## Ba2O2S2Si (space group P2_1/m, No. 11), Cl(S) (5-fold site), substituted fraction x = 1/8
HSE06 results
substitutional energy: 1.04 eV

## GePt8 (1 0 0) surface (space group I4/mmm, No. 139), t_film = 12.4 Å
PBEsol results
E_vac − EF: 5.16 eV